DFT results

B2 RbBr
functional: GW (G0W0 from r2SCAN)
calculated band gap: 7.11 eV
measured: RbBr (rocksalt, Fm-3m): band gap 7.4 eV

LaOsP (space group P4/nmm, #129), NM calculation
functional: PBE
calculated band gap: 0.00 eV

Mo2(OH)Cl5 (space group Pm)
functional: HSE06+D3
calculated band gap: 2.95 eV

MgI2 (space group R-3m, #166)
functional: an optimally tuned hybrid with spin-orbit coupling
calculated band gap: 5.20 eV